{"formula": "WSiC2", "sg": "P63mc", "xc": "PET-OMat-S (machine-learned potential)", "G_Hill [GPa]": 88.10, "Young's modulus (Voigt–Reuss–Hill average) [GPa]": 232.7, "elastic stiffness constant C11 [GPa]": 348.3, "elastic stiffness constant C12 [GPa]": 198.8, "elastic stiffness constant C13 [GPa]": 92.00, "elastic stiffness constant C33 [GPa]": 480.8}
{"formula": "ordered Mg0.5Zn0.5SnO3", "sg": "Pm, monoclinic", "case": "1 + 1 superlattice", "xc": "rigid-ion Morse (force field)", "remark": "doubtful: it relaxed to a cell whose proportions differ from the given one's by over 8%", "G_Hill [GPa]": 51.75, "Young's modulus (Voigt–Reuss–Hill average) [GPa]": 137.4, "isotropic Poisson ratio (VRH)": 0.327, "v_L (polycrystal) [km/s]": 5.881, "transverse wave speed c_T in a polycrystalline solid [km/s]": 2.979, "Debye temperature from elastic wave velocities [K]": 433.7}
{"formula": "InGaAl2As3Sb", "sg": "P1", "case": "1 + 1 superlattice", "xc": "PET-MAD-S 1.6 (machine-learned potential)", "G_Hill [GPa]": 32.88, "Young's modulus (Voigt–Reuss–Hill average) [GPa]": 83.42, "highest Γ-point phonon frequency of the simulation cell [cm⁻¹]": 349.5}
{"formula": "L10 NiPd", "sg": "P4/mmm, tetragonal", "case": "1 + 1 superlattice", "xc": "PET-OMat-S (machine-learned potential)", "G_Hill [GPa]": 65.74, "Young's modulus (Voigt–Reuss–Hill average) [GPa]": 175.3, "isotropic Poisson ratio (VRH)": 0.333, "v_L (polycrystal) [km/s]": 5.025, "transverse wave speed c_T in a polycrystalline solid [km/s]": 2.513, "Debye temperature from elastic wave velocities [K]": 355.4}
{"formula": "ordered NaMgSb0.5As0.5", "sg": "Pccm, orthorhombic", "case": "2 + 2 superlattice", "xc": "PET-MAD-S 1.6 (machine-learned potential)", "G_Hill [GPa]": 17.56, "Young's modulus (Voigt–Reuss–Hill average) [GPa]": 44.09, "isotropic Poisson ratio (VRH)": 0.256, "v_L (polycrystal) [km/s]": 4.068, "transverse wave speed c_T in a polycrystalline solid [km/s]": 2.331, "Debye temperature from elastic wave velocities [K]": 263.9}
{"formula": "wurtzite aluminum arsenide", "sg": "P63mc, hexagonal", "xc": "MACE-MPA-0+D3(BJ) (machine-learned potential)", "G_Hill [GPa]": 32.96, "Young's modulus (Voigt–Reuss–Hill average) [GPa]": 88.16, "elastic stiffness constant C11 [GPa]": 133.8, "elastic stiffness constant C12 [GPa]": 72.24, "elastic stiffness constant C13 [GPa]": 57.76, "elastic stiffness constant C33 [GPa]": 171.9, "lab value": "AlAs (F-43m): shear modulus 44 GPa, Young's modulus 116 GPa"}
{"formula": "CrFeTe2", "sg": "Pmmn, orthorhombic", "case": "2 + 2 superlattice", "xc": "SevenNet-l3i5 (machine-learned potential)", "G_Hill [GPa]": 26.04, "Young's modulus (Voigt–Reuss–Hill average) [GPa]": 68.75, "isotropic Poisson ratio (VRH)": 0.320, "v_L (polycrystal) [km/s]": 3.731, "transverse wave speed c_T in a polycrystalline solid [km/s]": 1.920, "Debye temperature from elastic wave velocities [K]": 230.8}
{"formula": "PdPtGeSi", "sg": "Pm, monoclinic", "case": "1 + 1 superlattice", "xc": "PET-MAD-S 1.6 (machine-learned potential)", "G_Hill [GPa]": 59.38, "Young's modulus (Voigt–Reuss–Hill average) [GPa]": 156.6, "highest Γ-point phonon frequency of the simulation cell [cm⁻¹]": 345.4}
{"formula": "Cd4BiAsCl2", "sg": "P3m1", "case": "1 + 1 superlattice", "xc": "PET-MAD-S 1.6 (machine-learned potential)", "G_Hill [GPa]": 5.49, "Young's modulus (Voigt–Reuss–Hill average) [GPa]": 15.44, "elastic stiffness constant C11 [GPa]": 44.93, "elastic stiffness constant C12 [GPa]": 37.52, "elastic stiffness constant C13 [GPa]": 21.60, "elastic stiffness constant C33 [GPa]": 24.78}
{"formula": "TaWMo2As2P2", "sg": "Pm, monoclinic", "case": "1 + 1 superlattice", "xc": "SevenNet-l3i5 (machine-learned potential)", "G_Hill [GPa]": 67.99, "Young's modulus (Voigt–Reuss–Hill average) [GPa]": 178.9, "highest Γ-point phonon frequency of the simulation cell [cm⁻¹]": 401.1, "isotropic Poisson ratio (VRH)": 0.316, "v_L (polycrystal) [km/s]": 5.018, "transverse wave speed c_T in a polycrystalline solid [km/s]": 2.603}
{"formula": "ordered InP0.5Sb0.5", "sg": "P-4m2, tetragonal", "xc": "PET-MAD-S 1.6+D3(BJ) (machine-learned potential)", "G_Hill [GPa]": 24.12, "Young's modulus (Voigt–Reuss–Hill average) [GPa]": 63.05, "elastic stiffness constant C11 [GPa]": 92.22, "elastic stiffness constant C12 [GPa]": 26.95, "elastic stiffness constant C13 [GPa]": 43.66, "elastic stiffness constant C33 [GPa]": 76.81}
{"formula": "Cd2ZnSeSTe", "sg": "Pmm2, orthorhombic", "case": "1 + 1 superlattice", "xc": "Stillinger-Weber (force field)", "G_Hill [GPa]": 29.89, "Young's modulus (Voigt–Reuss–Hill average) [GPa]": 76.71, "isotropic Poisson ratio (VRH)": 0.283, "v_L (polycrystal) [km/s]": 4.259, "transverse wave speed c_T in a polycrystalline solid [km/s]": 2.343, "Debye temperature from elastic wave velocities [K]": 259.6}
{"formula": "ordered Zn0.5Hg0.5S", "sg": "Pmn21, orthorhombic", "xc": "Stillinger-Weber (force field)", "G_Hill [GPa]": 27.05, "Young's modulus (Voigt–Reuss–Hill average) [GPa]": 73.06, "highest Γ-point phonon frequency of the simulation cell [cm⁻¹]": 452.9}
{"formula": "CoNiGe4", "sg": "R-3m", "xc": "MACE-MPA-0 (machine-learned potential)", "G_Hill [GPa]": 40.85, "Young's modulus (Voigt–Reuss–Hill average) [GPa]": 110.4, "elastic stiffness constant C11 [GPa]": 175.2, "elastic stiffness constant C12 [GPa]": 96.79, "elastic stiffness constant C13 [GPa]": 98.16, "elastic stiffness constant C33 [GPa]": 179.4}
{"formula": "ordered In0.5Al0.5Sb0.25As0.25P0.5", "sg": "Pmm2, orthorhombic", "case": "1 + 1 superlattice", "xc": "PET-OMat-S (machine-learned potential)", "G_Hill [GPa]": 30.03, "Young's modulus (Voigt–Reuss–Hill average) [GPa]": 76.73}
{"formula": "VCrS4", "sg": "I-4, tetragonal", "case": "1 + 1 superlattice", "xc": "MACE-MPA-0 (machine-learned potential)", "G_Hill [GPa]": 8.83, "Young's modulus (Voigt–Reuss–Hill average) [GPa]": 22.62, "highest Γ-point phonon frequency of the simulation cell [cm⁻¹]": 366.1}
{"formula": "AgCu3Ni2AlSn", "sg": "Pmm2, orthorhombic", "case": "1 + 1 superlattice", "xc": "SevenNet-l3i5 (machine-learned potential)", "G_Hill [GPa]": 34.81, "Young's modulus (Voigt–Reuss–Hill average) [GPa]": 95.72, "highest Γ-point phonon frequency of the simulation cell [cm⁻¹]": 264.4, "isotropic Poisson ratio (VRH)": 0.375, "v_L (polycrystal) [km/s]": 4.532, "transverse wave speed c_T in a polycrystalline solid [km/s]": 2.028}
{"formula": "Sr2BiTaO6", "sg": "Amm2, orthorhombic", "xc": "MACE-MPA-0 (machine-learned potential)", "G_Hill [GPa]": 10.87, "Young's modulus (Voigt–Reuss–Hill average) [GPa]": 29.96, "highest Γ-point phonon frequency of the simulation cell [cm⁻¹]": 826.6, "isotropic Poisson ratio (VRH)": 0.378, "v_L (polycrystal) [km/s]": 3.504, "transverse wave speed c_T in a polycrystalline solid [km/s]": 1.552}
{"formula": "ZnTiCSe", "sg": "Pmm2, orthorhombic", "xc": "PET-MAD-S 1.6 (machine-learned potential)", "G_Hill [GPa]": 32.89, "Young's modulus (Voigt–Reuss–Hill average) [GPa]": 88.36, "highest Γ-point phonon frequency of the simulation cell [cm⁻¹]": 565.4}
{"formula": "ScInGa2O6", "sg": "P-6m2, hexagonal", "case": "2 + 2 superlattice", "xc": "MACE-MPA-0 (machine-learned potential)", "G_Hill [GPa]": 75.06, "Young's modulus (Voigt–Reuss–Hill average) [GPa]": 195.7, "isotropic Poisson ratio (VRH)": 0.303, "v_L (polycrystal) [km/s]": 6.880, "transverse wave speed c_T in a polycrystalline solid [km/s]": 3.655, "Debye temperature from elastic wave velocities [K]": 536.0}
{"formula": "ordered Al0.5Ga0.5P0.25As0.5Sb0.25", "sg": "Amm2, orthorhombic", "case": "1 + 1 superlattice", "xc": "PET-OMAD-S+D3(BJ) (machine-learned potential)", "G_Hill [GPa]": 34.04, "Young's modulus (Voigt–Reuss–Hill average) [GPa]": 87.55, "highest Γ-point phonon frequency of the simulation cell [cm⁻¹]": 389.1, "isotropic Poisson ratio (VRH)": 0.286, "Vickers hardness (empirical model) [GPa]": 5.140, "v_L (polycrystal) [km/s]": 5.022}
{"formula": "Al2NP", "sg": "R3m", "xc": "MACE-MPA-0 (machine-learned potential)", "G_Hill [GPa]": 53.11, "Young's modulus (Voigt–Reuss–Hill average) [GPa]": 137.8, "elastic stiffness constant C11 [GPa]": 174.6, "elastic stiffness constant C12 [GPa]": 76.63, "elastic stiffness constant C13 [GPa]": 67.12, "elastic stiffness constant C33 [GPa]": 262.1}
{"formula": "Ga3AlP2Sb2", "sg": "Cm", "xc": "PET-OMat-S (machine-learned potential)", "G_Hill [GPa]": 35.65, "Young's modulus (Voigt–Reuss–Hill average) [GPa]": 88.33, "isotropic Poisson ratio (VRH)": 0.239, "Vickers hardness (empirical model) [GPa]": 5.383, "v_L (polycrystal) [km/s]": 4.829, "transverse wave speed c_T in a polycrystalline solid [km/s]": 2.828}
{"formula": "SbAsSSeI2", "sg": "P21, monoclinic", "case": "2 + 2 superlattice", "xc": "PET-MAD-S 1.6+D3(BJ) (machine-learned potential)", "G_Hill [GPa]": 9.16, "Young's modulus (Voigt–Reuss–Hill average) [GPa]": 23.07, "isotropic Poisson ratio (VRH)": 0.260}